{"formula": "alpha-Ge", "case": "Pt on a lattice site, net spin moment: 1 μB for charge -1, 0 μB for charge -2", "lab value": "Ge (Fd-3m): defect level above the valence band = 0.2 eV (for Pt, acceptor, second of three levels), defect level below the conduction band = 0.2 eV (for Pt, second acceptor level)", "xc": "r2SCAN", "remark": "the spin is unsure; one charge would lose its carrier to a band; this method missed its lab check", "trap level E_t − E_v (1-/2-) [eV]": 0.57, "trap depth E_c − E_t (1-/2-) [eV]": -0.12}
{"formula": "bare W(110) vs. a-SiO₂ (4.1 OH/nm²)", "case": "initial uptake of methoxo(methyl)bis(methylcyclopentadienyl)hafnium after the inhibitor acetic acid (100 Pa; a layer with a one-molecule gap in each cell wherever it stays), 10 Pa precursor partial pressure", "xc": "transition-state theory on rev-vdW-DF2//r2SCAN+rVV10 (no better than guessing on published processes)", "remark": "this method missed its lab check on sticking probabilities; first steps on ideal surfaces, not a film's selectivity; one patch of a glass that a learned potential made; the reference surface relaxed to a lower form; the slab has a lower form; this approach missed its lab check on selectivity; uptake on W(110) is rough", "orders of magnitude by which uptake on W(110) is faster than on SiO₂ at 150 °C": -24.2}
{"formula": "Pca2_1 ZrO₂:(La,Al) with 3.12% La and 3.12% Al on the cation sublattice and 1.56% charge-compensating V_O on the O sublattice", "case": "cell relaxed to zero stress, single Zr₃₀LaAlO₆₃ SQS, lowest-energy polarization inversion path found with no imposed uniformity, 32 f.u.", "xc": "r2SCAN+rVV10", "volume per cation at the transition state [Å3]": 34.22, "calculated E_gap (at the transition state) [eV]": 4.05}
{"formula": "the reaction AlI* → Al* + I* on Mo(111)", "xc": "optB88-vdW//rev-vdW-DF2", "remark": "the same calculation in rev-vdW-DF2 missed its lab check; the saddle is mainly another motion than the bond's breaking", "activation barrier relative to the adsorbed reactant [eV]": 0.05, "apparent activation barrier, referenced to the gas-phase reactant [eV]": -3.66}
{"formula": "4H-SiC", "case": "Co in an interstitial position, 4H polytype, charge +1, spin 1, about C3v symmetry, nucleus: Si with 4 C at 1.87 to 1.88 Å, 3.96 Å from the atom with the most spin, mean of 3 alike", "xc": "DD-PBE0 on HSE06 geometries", "remark": "the isotropic part lacks core polarization", "Si-29 contact hyperfine constant [MHz]": -17.1, "anisotropic part b of the silicon-29 hyperfine interaction (where A∥ = a + 2b) [MHz]": -2.02}
{"formula": "glassy InGaZnO₄", "case": "O atom (neighbours Ga at 1.82 Å (which has 4 O), Ga at 1.84 Å (4 O), Zn at 2.05 Å (6 O); 2.88 Å from the defect) at an O vacancy (charge 0; the missing O was bonded to 2 Ga and 1 Zn; nearest metals Ga at 1.1 Å, Zn at 2.1 Å, Ga at 2.8 Å, Ga at 3.0 Å and Ga at 3.2 Å), broadening of 1 eV, energy axis shifted so the ZnO peak matches experiment", "xc": "r2SCAN with a full core hole", "remark": "not checked against measurements; a learned potential made the glass", "O K-edge XANES peak height (absolute cross section, peak 1 of 4) [Mb]": 0.79, "O K-edge XAS peak cross-section (peak 2 of 4) [Mb]": 0.91, "absolute height of the 3rd of 4 oxygen K-edge absorption peaks [Mb]": 0.91, "photoabsorption cross-section σ at O K-edge peak 4 of 4 [Mb]": 0.78}
{"formula": "α-cristobalite SiO2(101) with 4.9 single silanols per nm²", "case": "Al atom (in AlClHO; bonded to O and Cl, and to 2 O of the surface) of the adsorbed product of the step O-AlCl2* + H2O → O-AlCl(OH)* + HCl (earlier: AlCl3 monomer binds at O-H and loses Cl as HCl), coverage 0.61 per nm²", "xc": "HSE06 ΔSCF on r2SCAN+rVV10 geometries", "remark": "its lab check passed, but had no case like this; its calibration, in a metal, may not carry over; the product may have lower forms", "binding energy E_b of the aluminum 2p3/2 level with respect to the vacuum level of the surface without adsorbates (calibrated to one measured line) [eV]": 80.71}
{"formula": "NiSi₂", "case": "densely packed, square-faceted A step on the (111) facet, fluorite phase, stoichiometric step one trilayer high, modelled on the unreconstructed (112) vicinal surface with 8.8 Å wide terraces capped by a full Si–Ni–Si trilayer, edge termination favoured by PBEsol at midpoint chemical potentials, minimum coordination 5 at Si", "xc": "PBEsol", "step relaxation energy per period (unrelaxed minus relaxed) [meV]": 221, "number of extra broken bonds per step period relative to the terraces (2.80 Å cutoff)": 2.67, "period along the step edge [angstrom]": 3.81, "step height h [angstrom]": 3.11}
{"formula": "BN", "sg": "No. 216", "case": "C-on-B substitution, lowest-energy structure taken separately for each charge", "xc": "DD-r2SCAN", "remark": "not checked against measurements", "diagonal component of the isotropic elastic dipole tensor, P_11 = P_22 = P_33 (charge state +1, E_F at VBM, positive for lattice expansion) [eV]": -3.2}
{"formula": "ZrN", "sg": "No. 225", "case": "freestanding (100) thin film (t = 1.15 nm), [001] transport, 5 ML slab, 300 K", "xc": "r2SCAN", "remark": "not checked against measurements", "width-normalized ballistic conductance [G₀/nm]": 14.1, "G_ballistic/A [×10¹⁵ S/m²]": 0.951, "per-area ballistic conductance ratio (G/A)/(G/A)_bulk": 0.906, "ratio of electrical conductivity to that of the bulk for a common constant relaxation time": 0.790}
{"formula": "aqueous cleavage of the Al-O bond of Al(OH)2(H2O)-OAl(OH)2(H2O) (a cluster model of Al2O3) by oxalic acid", "case": "3 additional explicit waters, etchant concentration 1 mol/L, via initial coordination of the entering group to the metal", "xc": "ωB97M-V/SMD//B3LYP-D4", "remark": "this method missed its lab check; includes the metal's uptake of water; the metal may hold too few waters; forms with a further bridge, which can be much lower, were left out", "relative Gibbs energy of the pre-reactive complex (25 °C, separated reactants as zero) [kJ/mol]": -5.4, "Gibbs activation energy ΔG‡ of TS1 measured from the separate reactants (2 H transfers with formation of the Al-O bond, 25 °C) [kJ/mol]": 13.3, "free energy of intermediate 1 (bond not yet cleaved, new ligand other than water bound to the metal) at 25 °C with respect to the separated reactants [kJ/mol]": -39.1, "ΔG of the second intermediate vs. separated reactants (bond intact, new ligand other than H2O on the metal, 25 °C) [kJ/mol]": -107.0, "Gibbs energy ΔG of the Al–O bond-breaking transition state TS3 at 25 °C referenced to infinitely separated reactants [kJ/mol]": -28.3, "relative Gibbs energy of the post-reaction complex (25 °C, separated reactants as zero) [kJ/mol]": -62.3}
{"formula": "a free-standing (10-10) film of 6 cation layers cut from wurtzite (P63mc) ZnO", "case": "2×1 cell, with 1 H2O taken up on each face per 34 Å² cell", "xc": "LDA on r2SCAN+rVV10 geometries", "remark": "the same calculation in r2SCAN+rVV10 missed its lab check", "surface energy σ (mean of both faces, relative to the crystal and free H2O at 0 K) [J/m²]": 0.41, "E_ads per H₂O on the clean slab (negative if exothermic) [eV]": -1.518}
{"formula": "beta-Si3N4", "sg": "P63/m", "case": "interstitial Ta, with the pure elements as reservoirs", "xc": "HSE06", "remark": "a lower state may be missing; a hybrid suits this metal reservoir poorly; not checked against measurements", "formation energy (charge -1, Fermi level at VBM) [eV]": 12.09}
{"formula": "the second transition state in the aqueous cleavage of the Si-O bond of Si(OH)3-OAl(OH)2(H2O) (a cluster model of a silicate of Al) by water (helped by H3PO4)", "case": "3 further explicit waters, etchant at 1 mol/L, associative path; at this point: H transfer", "xc": "ωB97M-V/SMD//B3LYP-D4", "WBI of the Si–O bond to the leaving group": 0.56, "charge of the central Si in Knizia's intrinsic atomic orbital scheme [e]": 1.88, "q_IAO(leaving O) [e]": -0.96}
{"formula": "free-standing ZrO₂ slab (parent phase: monoclinic P21/c, orientation: (1̄01), cation layers: 8)", "case": "adsorbate density 3 NH₃/35 Å² on each face", "xc": "one-shot HSE06 on r2SCAN+rVV10 orbitals and geometries", "remark": "not checked against measurements; some molecules are loosely bound and turn easily; sensitive to the arrangement of H; the k-mesh can miss a band edge", "E_EA from the bulk CB edge on the high-vacuum-level side of the film [eV]": 0.28, "E_vac − E_CBM(bulk) at the face with the lower vacuum level [eV]": -0.20}
{"formula": "CF adsorbed on bare Ru(0001)", "case": "coverage 0.99 per nm², intact", "xc": "vdW-DF2", "remark": "the same calculation in r2SCAN+rVV10 missed its lab check", "energy of adsorption, negative when adsorption is favorable [eV]": -4.55}